Computed values

Crystal  Symmetry  Method  Average volume per atom [Å³ per atom]
triclinic FeSn2F6  P-1  r²SCAN+U+rVV10  14.6
trigonal La2AgAuGe2  P3m1  r2SCAN  24.0
monoclinic CsPuVS4  P21/m  r²SCAN+rVV10  27.1
triclinic Co(PF6)2  P-1  r²SCAN+U+rVV10  10.9
cubic SrLa3Fe  Pm-3m  r2SCAN  36.7
Y3IrAl3Sn2  P-62m  r2SCAN  21.8
monoclinic La5Rh2  C2/c  r2SCAN  30.5
SrMgZn2Ga2  P-3m1  r2SCAN  20.6
Nb3AuN  Cmcm  r2SCAN  15.3
trigonal Cs3Sb2Br3Cl6  P-3m1  r²SCAN+rVV10  34.3
monoclinic Rb3La2PaSe6  C2/m  r²SCAN+rVV10  32.8
CrAl  Fd-3m  r2SCAN  13.8